Calculations on BaZnOSe (Cmcm) with r2SCAN meta-GGA yield a volume of 20.9 Å³/atom.
Calculations on Cu2MgIn2S5 (Cm) with r²SCAN+rVV10 yield a volume of 21.2 Å³/atom.
Calculations on GdCuSi2 (Cmcm) with r2SCAN meta-GGA yield a volume of 17.1 Å³/atom.
With r2SCAN meta-GGA, we obtain for BaAgGa6 (P4/mmm) a volume of 21.1 Å³/atom.